Q: What does optB88-vdW//rev-vdW-DF2 give for Mo(321) slab with a SiH3 adsorbate layer (1.11 nm² cell)?
A: The average formation energy per adsorbate at a coverage of 0.9 nm⁻², relative to gas-phase SiH4 and H2 is -2.24 eV, the average formation energy per adsorbate at a coverage of 2.7 nm⁻², relative to gas-phase SiH4 and H2 is -2.26 eV, the average formation energy per adsorbate at a coverage of 7.2 nm⁻², relative to gas-phase SiH4 and H2 is -1.78 eV, the average formation energy per adsorbate at a coverage of 8.1 nm⁻², relative to gas-phase SiH4 and H2 is -1.56 eV and the average formation energy per adsorbate at a coverage of 10.8 nm⁻², relative to gas-phase SiH4 and H2 is -0.89 eV.